Simulation summary

## Nd(ClO4)3 in P63/m
r2SCAN results
remark: without LO-TO splitting
top zone-centre optical mode: 1308 cm-1

## La6O12Sb in R-3
r2SCAN results
remark: without LO-TO splitting
top zone-centre optical mode: 606 cm-1

## CrF6Si in P-1
r2SCAN+U results
remark: without LO-TO splitting
top zone-centre optical mode: 793 cm-1

## LaIr2 in Fd-3m
r2SCAN results
remark: without LO-TO splitting
top zone-centre optical mode: 188 cm-1

## AgGe2O7Zr in C2
r2SCAN results
remark: has imaginary modes; without LO-TO splitting
top zone-centre optical mode: 918 cm-1

## O4PV in Pnma
r2SCAN+U results
remark: without LO-TO splitting
top zone-centre optical mode: 1258 cm-1

## BeCdSe2 in I-42d
r2SCAN results
remark: without LO-TO splitting
top zone-centre optical mode: 488 cm-1

## Ba2ErSbO6 in Fm-3m
r2SCAN results
remark: without LO-TO splitting
top zone-centre optical mode: 764 cm-1

## F12Fr4Hg3Rb in Im-3m
r2SCAN results
remark: without LO-TO splitting
top zone-centre optical mode: 457 cm-1

## CaGa2Te4 in I422
r2SCAN+rVV10 results
remark: without LO-TO splitting
top zone-centre optical mode: 238 cm-1

## BaC4Fe3O12 in R3
r2SCAN+U results
remark: has imaginary modes; without LO-TO splitting
top zone-centre optical mode: 1511 cm-1

## Mg4In2N in I41/amd
r2SCAN results
remark: without LO-TO splitting
top zone-centre optical mode: 527 cm-1

## AlF6Mo in Fm-3m
r2SCAN+U results
remark: has imaginary modes; without LO-TO splitting
top zone-centre optical mode: 702 cm-1

## Li3Sb2Sm in P-3m1
r2SCAN results
remark: without LO-TO splitting
top zone-centre optical mode: 387 cm-1

## Co2H3Mo2NaO10 in C2/m
r2SCAN+U results
remark: has imaginary modes; without LO-TO splitting
top zone-centre optical mode: 3470 cm-1

## AgZnInTe3 in Cm
r2SCAN+rVV10 results
remark: without LO-TO splitting
top zone-centre optical mode: 189 cm-1